{"compound": "Bi2PrO4Cl(001) slab", "space_group": "P4/mmm", "system": "same facet, different termination", "method": "r²SCAN+rVV10", "remark": "may be polar", "surface energy γ [J m⁻²]": 1.13}
{"compound": "Ga6CdGeAs8(110) slab", "space_group": "P-42m", "method": "r2SCAN", "surface energy γ [J m⁻²]": 0.66}
{"compound": "TlLiBr4(012) slab", "space_group": "P21/c", "method": "r²SCAN+rVV10", "surface energy γ [J m⁻²]": 0.16}
{"compound": "ZnMn8Ti2Hf(20-1) slab", "space_group": "Cm", "method": "r2SCAN", "surface energy γ [J m⁻²]": 1.92}